DFT results

[hybrid DFT (HSE06)] NaCl-type ScBi: theoretical band-gap energy = 0.0 eV
[MACE-MPA-0 (machine-learned potential)] cubic Ta₃Os [Pm3̄n, No. 223], +1.5% uniaxial strain along [110]: cell volume per atom = 17 Å³/atom
[PET-OMAD-S (machine-learned potential)] Y3ScO6 [R3], +1.6% uniaxial strain along [0001]: cell volume per atom = 14 Å³/atom
[DFT-LDA] orthorhombic Cd₂LaNi [Cmcm, No. 63]: mean density of states in a window of roughly ±0.2 eV centred on E_F = 0.498 states/eV per atom
[PET-MAD-S 1.6 (machine-learned potential)] tetragonal BaCu₂S₂ [I4/mmm, No. 139], +0.75% uniaxial strain along [110] (remark: without LO-TO splitting): ω_max(Γ) = 296 1/cm
[hybrid DFT (HSE06)] orthorhombic Nb₂WReS₈ [Pmm2, No. 25]: theoretical band-gap energy = 0.0 eV
[r2SCANh] tetragonal AuGaCl₄ [I4̄, No. 82]: cell volume per atom = 28 Å³/atom
[PET-MAD-S 1.6 (machine-learned potential)] orthorhombic CSe₂ [Pbcn, No. 60], at 4 GPa (remark: doubtful: it includes the strain energy of another functional's geometry): relative enthalpy ΔH vs. the P42/mnm polymorph = -19.70 meV/atom
[DFT (r2SCAN)] tetragonal Ba₂TiSnO₆ [P4/mmm, No. 123] (remark: doubtful): orientationally averaged effective hole mass (harmonic average) = 1.162 m_0
[PET-OMAD-S (machine-learned potential)] trigonal Ti₅NbC₃ [P31m, No. 157]: formation energy from the elements = -0.7 eV per atom
[r2SCAN-L] tetragonal HfPt₈ [I4/mmm, No. 139]: formation energy from the elements = -0.5 eV per atom
[r2SCAN+rVV10] tetragonal Li₂MoTe₄ [I4̄2m, No. 121], at 3 GPa: volume strain ε_V = -13.69 %
[SevenNet-l3i5 (machine-learned potential)] rhombohedral Al₂PbZrO₆ [R3, No. 146], R3 order with 50% unlike pairs: configurational energy relative to the ordered R3 structure containing 100% unlike pairs = 45.68 meV/atom
[mBJ] BaSnHf2O6 [Pmm2] (remark: doubtful): orientationally averaged effective hole mass (harmonic average) = 2.086 m_0
[EAM (force field)] MoW6Al [P4/mmm]: elastic tensor component C44 = 122.3 GPa, Poisson's ratio (Voigt–Reuss–Hill average) = 0.294, longitudinal acoustic velocity (polycrystalline average) = 5.118 km s⁻¹, aggregate shear-wave velocity V_S = 2.763 km s⁻¹, Debye temperature derived from elastic moduli = 362.7 K
[DFT (PBEsol)] C15 TaCo2 [Fd-3m]: elastic tensor component C44 = 156.7 GPa, highest spin magnetic moment among all atomic sites = 0.308 μ_B, Poisson's ratio (Voigt–Reuss–Hill average) = 0.281, longitudinal acoustic velocity (polycrystalline average) = 5.812 km s⁻¹, aggregate shear-wave velocity V_S = 3.209 km s⁻¹, Debye temperature derived from elastic moduli = 462.2 K
[DFT (PBEsol)] hexagonal U₂NiZnSn₂ [P6̄m2, No. 187], +3% biaxial strain in the (0001) plane: cell volume per atom = 20 Å³/atom
[DFT (PBEsol)] orthorhombic Hf₂Ga₃ [Cmcm, No. 63]: lattice parameter along the a axis = 3.313 angstrom, unit cell dimension b = 25.23 angstrom, unit-cell edge length c = 4.173 angstrom, density ρ = 10.78 g cm⁻³, average distance from each atom to its closest neighbor = 2.615 angstrom
[DFT (PBEsol)] orthorhombic Mg₃LaPr₂Ag₃ [Amm2, No. 38]: magnetic moment = 0.6 μ_B/atom
[DFT-LDA] hexagonal Hf₃Zr₃NiSb₂ [P6̄2m, No. 189] (remark: doubtful: it includes the strain energy of another functional's geometry): formation energy from the elements = -0.6 eV per atom
[MACE-MPA-0 (machine-learned potential)] Sc2SnSb [Cmcm]: lowest zone-center optical phonon frequency (negative if imaginary) = 42.21 1/cm
[DFT (PBEsol)] triclinic ordered Ba₀.₅Sr₀.₅Ga₂O₄ [P1, No. 1], on the lattice of BaSrAl4O8: average distance from each atom to its closest neighbor = 1.928 angstrom, mean distance between the gallium site and the 4 closest atoms = 1.836 angstrom
[vdW-DF3-opt1] Nb2VMo [P4/mmm]: cell volume per atom = 16 Å³/atom
[MEAM (force field)] Co3Ni [R-3m], +3% biaxial strain in the (0001) plane: strain energy = 20.43 meV/atom, ⟨σ_∥⟩ (tension positive) = 9.325 GPa